Computed values

compound  case  method  remark  +2/+1 trap level above the valence band edge of 4H-SiC [eV]  +1/0 trap level above the valence band edge of 4H-SiC [eV]  0/-1 trap level above the valence band edge of 4H-SiC [eV]  -1/-2 trap level above the valence band edge of 4H-SiC [eV]
C vacancy near the interface of SiO2 on the polar faces of 4H-SiC (model 3)  Si-coordinated site (CN = 4) in 4H-SiC, d = 3.8 Å from interface 1, (0001) Si face in contact with SiO2  HISS  one site in one model; the same calculation in HSE06 missed its lab check  1.61  1.78  3.11  3.15